Calculated properties

Within r²SCAN+D3(BJ)-ATM, cubic Ag₃Li (space group Pm-3m) (remark: doubtful) is found to have an average DOS within approximately ±0.2 eV of the Fermi level of 0.321 states/eV per atom and a mean Fermi speed of 10.09 10⁵ m/s.
Within DFT (PBEsol), KLiTa2O6 (space group C2) (-1% biaxial strain in the (010) plane) is found to have a unit cell dimension a of 5.216 Å, a lattice constant b of 9.601 Å, a c of 5.427 Å, a ρ of 6.159 g/cm3, an average nearest-neighbour interatomic distance of 2.027 Å and a smallest first-neighbour distance of potassium of 2.583 Å.